crystal; space group; case; method; result
IrPtSi2; Pmc21; -; DFT (r2SCAN); "lattice constant a 3.546 Å; lattice constant b 6.047 Å; lattice constant c 5.459 Å; density 12.58 g/cm³; mean distance to the nearest neighbour 2.403 Å"
Fe4NiGa2; R-3m; -1.5% isotropic strain within the (0001) plane; DFT-PBEsol; "lattice constant a 3.946 Å; lattice constant c 17.71 Å; density 8.793 g/cm³; mean distance to the nearest neighbour 2.411 Å; shortest distance from Fe to its first shell of neighbours 2.380 Å; longest distance from Fe to its first shell of neighbours 2.880 Å"